DFT results

Ba3N (P63/mcm), (10-10) surface by r²SCAN => r2SCAN molecular adsorption energy of N2 -0.98 eV
Gd2CoSi2 (C2/m, no. 12) by r²SCAN => magnetization M 2.79 μB/atom
Gd2Te4O11 (C2/c, no. 15) by r²SCAN => highest magnetic moment on any atom 6.87 μ_B, magnetization 0.00 T, energy gain of the FM state over the most stable alternative spin configuration -1 meV per magnetic atom
RbLaMo2O8 (P4/nnc, no. 126), Nb atom occupying a Mo lattice site by the study of a defect (r2SCAN, along one configuration coordinate) => HR factor of the defect 21.0, acceptor emission bandwidth at RT 0.642 eV